Ba4Sr8Ca in R-3m, (0001) surface, ending in Ba over Sr, Sr, Sr, Ba and Sr | r2SCAN | directionally averaged tensile surface stress: 0.3 N/m
BaCaAg in P21/c, (100) surface, ending in Ca over Ag | r2SCAN | directionally averaged tensile surface stress: 0.4 N/m
CuHgSCl in Pmma, (011)-oriented surface, Cl-terminated, with HgS2 beneath | r²SCAN+rVV10 | directionally averaged tensile surface stress: -0.1 N/m
YbPd in Pm-3m, (110) surface, ending in YbPd over YbPd | r2SCAN | directionally averaged tensile surface stress: 1.0 N/m
BaPd2Bi2 intermetallic in P21/m, (100)-oriented surface, Bi-terminated, with BaPdBi beneath | r²SCAN+rVV10 | directionally averaged tensile surface stress: 1.3 N/m
niobium manganese phosphide (NbMnP) in Pnma, (001)-oriented surface, Mn-terminated, with P beneath | r2SCAN | directionally averaged tensile surface stress: 1.7 N/m
iridium palladium boride (IrPdB) in Fdd2, (010)-oriented surface, B-terminated, with IrPd beneath | r2SCAN | directionally averaged tensile surface stress: 1.7 N/m
Sc10Ge6C in P-31m, (10-10)-oriented surface, terminated by 2 Ge, with 2 Sc beneath | r2SCAN | directionally averaged tensile surface stress: 0.8 N/m
yttrium vanadium oxide (Y2VO5) in C2/c, (110)-oriented surface, O-terminated, with VO beneath | r²SCAN+U | directionally averaged tensile surface stress: 0.8 N/m
Rb3Nb2Br9 in P63/mmc, (10-10) surface, ending in Br over half a plane of Rb and 4 Br | r²SCAN+rVV10 | directionally averaged tensile surface stress: 0.0 N/m
Mg2CdTeSe2 in Cmc21, (110)-oriented surface, MgSe-terminated, with CdTe beneath | r²SCAN+rVV10 | directionally averaged tensile surface stress: 0.4 N/m
Fe5Ga3 intermetallic in Cmmm, (110)-oriented surface, terminated by half a layer of FeGa, with FeGa and 2 Fe beneath | r2SCAN | directionally averaged tensile surface stress: 2.8 N/m